{"compound": "tetragonal Nb₄N₅", "space_group": "#87", "system": "+1.5% uniaxial strain along [100], other dimensions held", "method": "r2SCAN meta-GGA", "N(E) within ~0.2 eV of EF [states/eV per atom]": 0.216, "total energy per atom referenced to zero strain [meV per atom]": 4.150, "uniaxial stress (+ tensile, − compressive) [GPa]": 7.585}
{"compound": "cubic Ni₂In", "space_group": "#227", "system": "on the lattice of Cu2In", "method": "MS-PBEl", "N(E) within ~0.2 eV of EF [states/eV per atom]": 1.163, "DOS spin polarization near EF [%]": -41.12, "largest local spin magnetic moment μ_spin [Bohr magnetons]": 0.289}
{"compound": "YPdLi4", "space_group": "F-43m", "method": "HSE06 hybrid DFT", "N(E) within ~0.2 eV of EF [states/eV per atom]": 0.746, "c11 [GPa]": 43.43, "c12 [GPa]": 33.31, "c44 [GPa]": -29.65}
{"compound": "orthorhombic Ca₂RhNiZn", "space_group": "#44", "method": "v2-sregTM", "N(E) within ~0.2 eV of EF [states/eV per atom]": 0.457}